Crystal; Space group; System; Theory; Remark; Result
delafossite CuInO2; R-3m; (10-10) surface, 4.8 Å film; DFT-PBEsol; -; "mean nearest-neighbor separation 1.866 Å; slab thickness between the outermost nuclei 4.320 Å; shortest interatomic distance 1.708 Å"
CuAl2-type RhZr₂(101) slab; -; 8.4 Å thick film; DFT-r2SCAN; -; "mean nearest-neighbor separation 2.657 Å; slab thickness between the outermost nuclei 6.941 Å; shortest interatomic distance 2.608 Å"
Zr2AlN; P63/mmc; (10-10) surface, 5.6 Å film; DFT-PBE; -; "mean nearest-neighbor separation 2.348 Å; slab thickness between the outermost nuclei 5.569 Å; shortest interatomic distance 2.174 Å"
rhombohedral InAl₃AsSb₃(112̄0) slab; No. 160; 17.3 Å thick film; DFT-PBEsol; -; "mean nearest-neighbor separation 2.579 Å; slab thickness between the outermost nuclei 16.57 Å; shortest interatomic distance 2.442 Å"
monoclinic B₄N₃P(010) slab; No. 8; 5.5 Å thick film; DFT-r2SCAN; doubtful: the cells may differ in a second way, such as a distortion that only some of them made, so their differences needn't come from the stated change; "mean nearest-neighbor separation 1.478 Å; slab thickness between the outermost nuclei 7.573 Å; shortest interatomic distance 1.408 Å"
monoclinic WNb(001) slab; No. 11; 10.6 Å thick film; DFT-PBE; -; "mean nearest-neighbor separation 2.689 Å; slab thickness between the outermost nuclei 8.990 Å; shortest interatomic distance 2.602 Å"
orthorhombic perovskite magnesium metagermanate(100) slab; -; 10.3 Å thick film; DFT-PBEsol; -; "mean nearest-neighbor separation 1.888 Å; slab thickness between the outermost nuclei 9.784 Å; shortest interatomic distance 1.796 Å"
MoCo2B4; -; (001) film, about 12 Å thick, with Fe for the outermost Co; DFT-PBEsol; -; "mean nearest-neighbor separation 1.932 Å; geometric thickness (center to center of the outermost atoms) 10.71 Å; nearest-neighbour separation between a substitutional atom and the host film 2.014 Å"